{"formula": "clean Cu(111) surface versus an a-SiO2 surface with 4.1 OH groups per nm²", "case": "initial uptake of (tert-butylimido)tris(dimethylamido)tantalum with no inhibitor, precursor partial pressure 10 Pa", "xc": "transition-state theory on rev-vdW-DF2//r2SCAN+rVV10 (no better than guessing on published processes)", "remark": "this method missed its lab check on sticking probabilities; first steps on ideal surfaces, not a film's selectivity; one patch of a glass that a learned potential made; the slab has a lower form; this approach missed its lab check on selectivity; uptake on Cu(111) may be too high", "log10 of the relative uptake rate on Cu(111) versus SiO2 at 350 °C": -4.4}